| compound | case | functional | remark | adsorption-induced change in cell dipole moment, positive with the positive end outward [e Å] | ZPE correction to the adsorption energy [eV] | entropy change upon adsorption within the harmonic approximation, T = 250 °C, p = 1 bar [J/(mol K)] |
|---|---|---|---|---|---|---|
| amorphous SiO2 with 4.1 OH per nm² | bis(diethylamino)silane adsorbed, 1.45 nm² cell | r2SCAN+rVV10 | one patch of a glass that a learned potential made; the reference surface relaxed to a lower form; the slab has a lower form | 0.10 | 0.05 | -221 |